Calculated properties

BN (space group F-43m), boron–nitrogen divacancy, charge -1, spin 1/2, about Cs symmetry, nucleus: B with 4 N at 1.47 to 1.59 Å, 3.05 Å from the atom with the most spin, mean of 2 alike by HSE06 hybrid DFT => boron-11 quadrupole coupling constant (QCC) -1.30 MHz, asymmetry parameter η 0.08, net spin within the atom's Voronoi cell -0.002 electrons, local s-channel spin population (PAW-sphere projection) -0.001 electrons, net p-electron spin within the atom's projector augmented-wave sphere -0.003 electrons